DFT results

LAK gives trigonal Hf₃NbFe₈ [P3m1, no. 156] a N(E) within ~0.4 eV of EF of 0.520 states/eV per atom, a spin polarization near the Fermi level of 17.83 % and a largest on-site spin moment of 2.629 μB.

DFT (PBEsol) gives cubic SrEu₃O₄ [Pm3̄m, no. 221] (remark: doubtful) a N(E) within ~0.2 eV of EF of 0.589 states/eV per atom and a spin polarization near the Fermi level of 84.10 %.

optB88-vdW gives hexagonal ordered W₀.₃₇₅Mo₀.₆₂₅N [P6̄m2, no. 187] a N(E) within ~0.4 eV of EF of 0.398 states/eV per atom.

PET-OMAD-S (machine-learned potential) gives InGa2AlSb4 [Pmm2] (-1% uniaxial strain along [100]) an atomic volume of 30.0 Å³/atom.

DFT (r2SCAN) gives WMo3N4 [C2/m] (+2.4% biaxial strain in the (100) plane) (remark: doubtful) a strain energy of 21.94 meV per atom.

r²SCANh gives monoclinic Ta₃VO₁₀ [Pm, no. 6] (at a pressure of 15 GPa) a computed band gap of 2.69 eV.

DFT (PBE) gives tetragonal Ba₂CoNiSe₄ [P4mm, no. 99] a total magnetic moment per atom of 0.07 μ_B/atom.

PBE+D3(BJ) gives chalcopyrite AgAlSe₂ ((110) in-plane biaxial strain of -1.5%) a lowest ω_opt(Γ) (< 0 if imaginary) of 10.65 cm^-1.